## aqueous [Ga(NH3)(OH)(H2O)4]²⁺, octahedral, singlet
B3LYP-D4/C-PCM with no outer waters results
Ga–N(ammine) bond distance: 2.026 Å
Ga–O<sub>OH</sub> distance: 1.857 Å
shortest Ga–O(water) distance: 2.065 Å
length of the longest gallium–water bond: 2.091 Å